Calculated properties

Ti2Te (P63/mmc) was studied in PBEsol, where its density of states within about 0.2 eV of the Fermi level equals 0.644 states/eV per atom.
Within HISS, CGe6Si (R3m, no. 160) (under uniaxial strain of -0.5% in the [0001] direction) is found to have a density of states within about 0.2 eV of the Fermi level of 0.038 states/eV per atom, an energy relative to the unstrained cell of 0.305 meV/atom and a uniaxial stress, positive in tension of -1.054 GPa.
Sc2NbSi2 (P4/mbm) was studied in MS-PBEl, where its density of states within about 0.2 eV of the Fermi level equals 0.767 states/eV per atom.
Within r2SCAN, AlAsB3Sb3 (R3m, no. 160) (constrained to the B3AlPSb3 lattice) is found to have a density of states within about 0.2 eV of the Fermi level of 0.146 states/eV per atom.
Within LDA, Ni4W (I4/m, no. 87) is found to have a density of states within about 0.2 eV of the Fermi level of 0.925 states/eV per atom.
InLaY2 (P4/mmm, no. 123) was studied in LDA, where its density of states within about 0.2 eV of the Fermi level equals 0.932 states/eV per atom and its mean Fermi velocity equals 2.973 10⁵ m/s.
Within PBEsol, LaCo2Ga2B (P4/mmm) is found to have a density of states within about 0.2 eV of the Fermi level of 0.563 states/eV per atom, a spin polarisation near the Fermi level of 24.97 %, a shear modulus (Hill average) of 79.92 GPa, a Young's modulus (Hill average) of 199.3 GPa, an elastic constant C11 of 280.2 GPa and an elastic constant C12 of 63.56 GPa.
MgRhSi (P-62m) was studied in LDA, where its density of states within about 0.2 eV of the Fermi level equals 0.348 states/eV per atom.
Within SOGGA, RuCo2Ga (Fm-3m) (on the lattice of FeCo2Ga) is found to have a density of states within about 0.2 eV of the Fermi level of 0.924 states/eV per atom, a mean Fermi velocity of 2.506 10⁵ m/s, a spin polarisation near the Fermi level of -32.70 % and a largest spin moment on one atom of 1.358 μB.
Within rVV10, Ca2Cl2SiSr (Immm, no. 71) is found to have a density of states within about 0.2 eV of the Fermi level of 0.092 states/eV per atom, a shear modulus (Hill average) of 18.14 GPa, a Young's modulus (Hill average) of 45.26 GPa, a Poisson's ratio (Hill average) of 0.248, a longitudinal speed of sound in a polycrystal of 4.516 km/s and a transverse speed of sound in a polycrystal of 2.615 km/s.
Within r2SCAN+D3(BJ), N2Y3 (R-3m, no. 166) is found to have a density of states within about 0.2 eV of the Fermi level of 0.573 states/eV per atom.
Within HSE06, AgAuInPd (Pmmm, no. 47) (constrained to the PdAuCuIn lattice) is found to have a density of states within about 0.2 eV of the Fermi level of 0.307 states/eV per atom and a mean Fermi velocity of 9.206 10⁵ m/s.